{"compound": "hexagonal Ca9Te2SeC9", "space_group": "P-62m, no. 189", "method": "PBEsol", "calculated bandgap [eV]": 0.78}
{"compound": "monoclinic Sc3AsS", "space_group": "P21/m, no. 11", "method": "HISS", "N(E) within ~0.4 eV of EF [states/eV per atom]": 0.411}
{"compound": "rhombohedral germanium phosphide (GeP)", "space_group": "R-3m, no. 166", "system": "two-dimensional (2D) nanosheet, 1-layer", "method": "r2SCAN+D3(BJ)", "IP [eV]": 5.99}
{"compound": "Ta2NbC3", "space_group": "P-3m1", "system": "neutral Nb vacancy, 48-atom cell", "method": "r2SCAN", "avg. 1NN radial relaxation around the defect (+ outward, − inward) [Å]": 0.040, "displacement d_max of the most displaced host atom [Å]": 0.088}
{"compound": "(11-20) rhombohedral Pb4SnS4Te surface", "space_group": "R3m, no. 160", "system": "8.5 Å slab", "method": "PBEsol", "IP [eV]": 4.42}
{"compound": "trigonal Sn2PtS2Se4", "space_group": "P3m1, no. 156", "system": "neutral vacancy on the Se sublattice (site 3 of 4), supercell of 63 atoms", "method": "HSE06", "calculated maximum gap around the Fermi energy [eV]": 0.490, "calculated energy of the lowest unoccupied state relative to the highest occupied state [eV]": 0.490}
{"compound": "AgPbI3", "space_group": "Cmc21", "system": "sheet, 2 layers", "method": "HSE12s", "electron affinity χ [eV]": 3.70}
{"compound": "HfTiSe4", "space_group": "Imma", "method": "MACE-MPA-0 (machine-learned potential)", "cell volume per atom [Å³ per atom]": 24.6}
{"compound": "rhombohedral KLa2TaO6", "space_group": "R3, no. 146", "system": "Cs incorporated on the K sublattice, site fraction 1/4", "method": "HSE06", "lattice parameter a [Å]": 6.100, "c-axis lattice parameter [Å]": 14.54, "average nearest-neighbor distance at the 3-coordinate dopant site [Å]": 2.836, "volumetric strain based on volume per atom [%]": 1.218}
{"compound": "Mo2SSeTe2", "system": "neutral vacancy on the Mo sublattice (next to 1 S, 2 Se and 3 Te) in a sheet, supercell of 36 atoms", "method": "PBEsol", "remark": "doubtful", "work function φ [eV]": 4.81}
{"compound": "hexagonal Zr5InPb3", "space_group": "P63/mcm, no. 193", "system": "Ga incorporated on the In sublattice, site fraction 1/4", "method": "r2SCAN", "N(E) within ~0.4 eV of EF [states/eV per atom]": 0.624}
{"compound": "tetragonal Ti3PtO", "space_group": "I4/mcm, no. 140", "method": "r2SCAN", "lattice parameter a [Å]": 5.673, "c-axis lattice parameter [Å]": 8.426}